DFT results

Task: estimate the linear response in r2SCAN result for hexagonal V4GaC3 (P63/mmc, hexagonal).
Answer: electron-phonon coupling constant λ 0.22